First-principles data

Crystal, Space group, Case, Theory, Remark, Result
Pt2CuZn5, I4/mmm, -, DFT (PBEsol), without LO-TO splitting, top zone-centre optical mode 225 cm⁻¹
MgBe2P2, P-3m1, -, MS2, -, calculated band gap 1.1 eV
Zr4Pt3NiGe4, R3m, -, DFT (r2SCAN), -, lowest ω_opt(Γ) (< 0 if imaginary) 56.17 cm⁻¹; Tr(κ_L)/3 at 300 K 9.131 W/m-K; κ_L perpendicular to c at 300 K 10.37 W/m-K; average lattice thermal conductivity of the isotopically pure crystal at 300 K 9.365 W/m-K
TaNb2AsBi2, Imm2, -, SG4, -, calculated band gap 0.0 eV
YZrSnC, P63mc, -, rVV10, -, density of states N(E) averaged over approximately E_F ± 0.2 eV 0.280 states/eV per atom
CsRb2As, Fm-3m, -, PET-OMat-S (machine-learned potential), -, lowest ω_opt(Γ) (< 0 if imaginary) 44.46 cm⁻¹
Rb2MgI4, I4/mmm, with the lattice vectors of Cs2MgI4, ωB97X, -, calculated minimum direct energy gap 8.163 eV
NaInH4, Cmcm, -, DFT (PBEsol), without LO-TO splitting, top zone-centre optical mode 1689 cm⁻¹
BaCdW2O8, I-4m2, -, r2SCAN+rVV10, doubtful, harmonic mean of the directional hole effective masses 2.374 m₀
BaSb, C2/m, -, SG4, -, density of states N(E) averaged over approximately E_F ± 0.2 eV 0.274 states/eV per atom; mean carrier speed at the Fermi energy 2.821 10⁵ m/s
NaAlS2, I-4m2, -, DFT (PBEsol), -, lowest ω_opt(Γ) (< 0 if imaginary) 90.65 cm⁻¹; ⟨ε_∞⟩ 4.620; directionally averaged long-wavelength refractive index 2.149; optical birefringence (extraordinary minus ordinary) -0.075
Ge3Sb4, Fd-3m, -, DFT (r2SCAN), -, mean atomic volume 29 Å^3/atom